r2SCAN predicts that La2MnCo3As4 in P-4m2 has a total magnetic moment per atom of 0.2 μ_B/atom.
r²SCAN+rVV10 predicts that CaEuP₂Rb₂ in #115 has a total magnetic moment per atom of 0.0 μ_B/atom.
r2SCAN predicts that Li3Mg2ReO6 in C2/m has a total magnetic moment per atom of 0.0 μ_B/atom.
r2SCAN predicts that CoNb₂Rh₅ in #38 has a total magnetic moment per atom of 0.0 μ_B/atom.
r²SCAN+rVV10 predicts that CeRbS₃Zn in #63 has a total magnetic moment per atom of 0.0 μ_B/atom.
r²SCAN+U predicts that Cs₃F₇W in #127 has a total magnetic moment per atom of 0.2 μ_B/atom.
r2SCAN gives Cr₅FeV₆ in #71 a total magnetic moment per atom of 0.2 μ_B/atom.
r2SCAN gives Y12Fe5C15 in P-62m a total magnetic moment per atom of 0.0 μ_B/atom.
r²SCAN+U gives F₃O₃V₂ in #1 a total magnetic moment per atom of 0.0 μ_B/atom.
r2SCAN gives Hf5MoFe4 in P4/mmm a total magnetic moment per atom of 0.0 μ_B/atom.
r²SCAN+U gives Na3Co3MnO8 in R-3m a total magnetic moment per atom of 0.0 μ_B/atom.
r²SCAN+U predicts that cobalt trifluoride (CoF₃) in #127 has a total magnetic moment per atom of 0.0 μ_B/atom.